Simulation summary

We ran HISS+SOC on the tetragonal Fr$_{2}$SnI$_{4}$ (100) surface in I4/mmm (9.2 Å thick film) and found that its electron affinity is 3.38 eV.
We ran HSE06 on the monoclinic PbSn$_{5}$Se$_{6}$ (010) surface in C2/m (19.0 Å thick film) and found that its electron affinity is 4.29 eV.
When the (100) surface of Zn2CdTe3 in Cmc21 (19.7 Å film) is calculated with PBEsol, the electron affinity is 3.77 eV.
When a neutral Te vacancy in a sheet of InTe (36-atom cell) is calculated with HISS (remark: doubtful), the electron affinity is 4.60 eV.